DFT results

PdPrP in P63/mmc by HSE -> intrinsic charge-carrier density (n_i, 300 K) 9.6e+20 cm⁻³, intrinsic charge-carrier density (n_i, 600 K) 1e+21 cm⁻³, intrinsic charge-carrier density (n_i, 900 K) 1.1e+21 cm⁻³
In2Ag2GeSe6 in Cc by HSE06 with spin–orbit coupling -> intrinsic charge-carrier density (n_i, 900 K) 1.3e+16 cm⁻³
beta-Hg3K2Ge2S8 by r²SCAN with spin–orbit coupling -> intrinsic charge-carrier density (n_i, 900 K) 9.9e+14 cm⁻³
ordered Ga0.25Al0.75As in P-43m by r²SCAN with spin–orbit coupling -> intrinsic charge-carrier density (n_i, 900 K) 5.2e+15 cm⁻³
NbSiAs in P4/nmm by HSE06 with spin–orbit coupling -> intrinsic charge-carrier density (n_i, 300 K) 3.6e+20 cm⁻³, intrinsic charge-carrier density (n_i, 600 K) 4.8e+20 cm⁻³, intrinsic charge-carrier density (n_i, 900 K) 6.4e+20 cm⁻³
LuPt2B in P6222 by r²SCAN with spin–orbit coupling (remark: The undoped crystal's own electrons and holes change the coefficient by 10 μV/K or more up to 10²¹ per cm³ at 300 K, up to 10²¹ at 600 K and up to 10²¹ at 900 K, and the second set's often at heavier doping and lower temperature too. Those values, of which some even have their sign reversed, hang on the overlap, and on giving electrons and holes the same relaxation time. r2SCAN can close a real gap. HSE06 gives these bands no gap) -> intrinsic charge-carrier density (n_i, 300 K) 3.7e+20 cm⁻³, intrinsic charge-carrier density (n_i, 600 K) 4.8e+20 cm⁻³, intrinsic charge-carrier density (n_i, 900 K) 6.2e+20 cm⁻³
Cs2SiAs2 in Ibam by HSE06 with spin–orbit coupling -> intrinsic charge-carrier density (n_i, 900 K) 3.2e+15 cm⁻³
TiSe3 in P21/m by r²SCAN with spin–orbit coupling (remark: The undoped crystal's own electrons and holes change the coefficient by 10 μV/K or more up to 10¹⁹ per cm³ at 300 K, up to 10²⁰ at 600 K and up to 10²⁰ at 900 K, and the second set's often at heavier doping and lower temperature too. Those values, of which some even have their sign reversed, hang on the gap, and on giving electrons and holes the same relaxation time. r2SCAN usually makes a gap too narrow. HSE06 gives these bands a gap of 0.46 eV) -> intrinsic charge-carrier density (n_i, 300 K) 3.3e+18 cm⁻³, intrinsic charge-carrier density (n_i, 600 K) 3.7e+19 cm⁻³, intrinsic charge-carrier density (n_i, 900 K) 1.1e+20 cm⁻³
rock-salt erbium monoantimonide by HSE -> intrinsic charge-carrier density (n_i, 300 K) 4.3e+20 cm⁻³, intrinsic charge-carrier density (n_i, 600 K) 4.4e+20 cm⁻³, intrinsic charge-carrier density (n_i, 900 K) 4.7e+20 cm⁻³
Sr5P3F in P63/mcm by r²SCAN with spin–orbit coupling -> intrinsic charge-carrier density (n_i, 900 K) 4.3e+16 cm⁻³
Nb3S5 in P1 by HSE06 with spin–orbit coupling -> intrinsic charge-carrier density (n_i, 300 K) 4.5e+19 cm⁻³, intrinsic charge-carrier density (n_i, 600 K) 9.6e+19 cm⁻³, intrinsic charge-carrier density (n_i, 900 K) 1.7e+20 cm⁻³
Ca6GaN5 in P63/mcm by HSE06 with spin–orbit coupling -> intrinsic charge-carrier density (n_i, 900 K) 7.5e+15 cm⁻³